hydroxylated α-Al2O3(1-102) (4.1 terminal OH/nm², 4.1 bridging OH/nm²), those unreacted O-H bonds that were held in place (2 per cell) around the step O-H* + HfCl4 → O-HfCl3* + HCl, supercell cross-section 1.2 nm² / finite-field PBEsol (remark: not checked against measurements; the product may have lower forms; each bond is taken as a local mode) / post-reaction IR intensity summed over their stretching modes, with the field perpendicular to the surface 154 km/mol